Computed values

Q: What does PET-OMAD-S+D3(BJ) (machine-learned potential) give for Ga6Te2SSe3 in P321?
A: The G_Hill is 21.18 GPa, the Hill Young's modulus E_H is 53.24 GPa, the highest Γ-point phonon frequency of the simulation cell is 334.5 cm^-1 and the mixing energy relative to Ga2TeSe and Ga2SSe in the P-6m2 structure is -5.765 meV atom⁻¹.

Q: What does MACE-MPA-0 (machine-learned potential) give for BaSrRuO4 in I4mm?
A: The G_Hill is 40.52 GPa, the Hill Young's modulus E_H is 107.5 GPa, the C11 is 145.2 GPa, the C12 is 78.62 GPa, the C13 is 77.89 GPa and the C33 is 172.5 GPa.

Q: What does PET-OMat-S (machine-learned potential) give for In3GaAl4 in Pm?
A: The G_Hill is 8.20 GPa, the Hill Young's modulus E_H is 23.26 GPa and the highest Γ-point phonon frequency of the simulation cell is 256.6 cm^-1.

Task: estimate the PET-MAD-S 1.6 (machine-learned potential) result for In3GaSb3P in R3m.
Answer: G_Hill 23.53 GPa, Hill Young's modulus E_H 60.70 GPa, highest Γ-point phonon frequency of the simulation cell 282.1 cm^-1, mixing energy relative to In3GaP4 and In3GaSb4 in the P-43m structure 38.78 meV atom⁻¹, Poisson's ratio (Hill) 0.290 and estimated Vickers hardness (empirical correlation) 3.552 GPa

Task: estimate the PET-MAD-S 1.6 (machine-learned potential) result for InGaAsN in Pmc2_1.
Answer: G_Hill 38.65 GPa, Hill Young's modulus E_H 102.1 GPa, highest Γ-point phonon frequency of the simulation cell 566.3 cm^-1 and mixing energy relative to InGaN2 and InGaAs2 in the Pmc21 structure 113.8 meV atom⁻¹

Q: What does EAM (force field) give for W5Re2 in C2/m?
A: The G_Hill is 199.1 GPa and the Hill Young's modulus E_H is 517.0 GPa.

Task: estimate the MACE-MPA-0 (machine-learned potential) result for Pt.
Answer: G_Hill 49.09 GPa, Hill Young's modulus E_H 138.2 GPa, C11 292.8 GPa, C12 228.8 GPa, C44 65.46 GPa and Poisson's ratio (Hill) 0.408
Experiment gives Pt (Fm-3m) a shear modulus of 60.9 GPa (fcc, 298 K, annealed), a Young's modulus of 172 GPa (293 K), a C11 of 346.7 GPa (single crystal, 300 K), a C12 of 251 GPa (fcc), a C44 of 76.5 GPa (single crystal, 300 K) and a Poisson's ratio of 0.38 (293 K).

Task: estimate the SevenNet-l3i5 (machine-learned potential) result for Hf3ZrN4 in Pm-3m.
Answer: G_Hill 119.8 GPa, Hill Young's modulus E_H 311.3 GPa, highest Γ-point phonon frequency of the simulation cell 523.3 cm^-1, mixing energy relative to ZrN and HfN in the Fm-3m structure 0.187 meV atom⁻¹, Poisson's ratio (Hill) 0.299 and longitudinal sound velocity v_l (polycrystalline) 5.902 km s⁻¹